[ωB97M-V//ωB97X-D3(BJ)] gas-phase dissociative ionization e⁻ + Cu(acac)(NH3) → Cu(acac) + NH3⁺ + 2 e⁻, acac: acetylacetonato (remark: not checked against measurements): 0 K thermochemical limit for the reaction = 11.27 eV
[CCSD(T)//ωB97X-D3(BJ)] gas-phase ion-pair formation e⁻ + TeMe(SMe) → Te(SMe)⁻ + CH3⁺ + e⁻ (remark: not checked against measurements): 0 K thermochemical limit for the reaction = 9.98 eV
[CCSD(T)//ωB97X-D3(BJ)] appearance of Sb⁺ from gas-phase SbBr under electron impact (co-products: Br + 2 e⁻) (remark: not checked against measurements; an atom's spin-orbit lowering may be too small): 0 K thermochemical limit for the reaction = 11.18 eV
[CCSD(T)//ωB97X-D3(BJ)] formation of the SF2⁺/Cl⁻ ion pair in electron collisions with free SF2Cl molecules (remark: not checked against measurements): 0 K thermochemical limit for the reaction = 7.46 eV